Calculated properties

We ran HSE06 on low-density amorphous InGaZnO4 (5.53 g/cm³) with one O atom replaced by F (4-fold O site, pre-defect In–O distances 2.13/2.16/2.22/2.34 Å) (remark: a learned potential made the glass; not checked against measurements; one site in one model; the ion has left its site, so it's more like an interstitial near a neutral vacancy; includes a lasting rearrangement of the glass) and found that its (-1/+1) transition level below the conduction band is -0.08 eV.